Computed values

Cu (space group Fm3̄m) (uniaxial strain ⊥ (111), zero transverse strain) was studied in RPBE (remark: past the first instability in r2SCAN), where its tensile Cauchy stress σ at a strain of 15% equals 17.6 GPa.